DFT results

compound, space group, functional, remark, result
Sc2ZrO, P6_3/mmc, DFT-HSE06, -, lowest q = 0 optical phonon frequency ν_opt (minus sign if imaginary) 54.04 cm-1
MgSiPAs, I2_12_12_1, DFT-PBEsol, doubtful, "relative permittivity ε_r (electronic contribution, averaged over directions) 9.550; zero-frequency electronic refractive index (directional average) 3.090"
yttrium fluoroselenide, P6_3mc, RPA@r²SCAN, -, E_f -3.04 eV per atom
TlAl3P4, P3m1, DFT-PBEsol, without LO-TO splitting, ω_max(Γ) 447 cm-1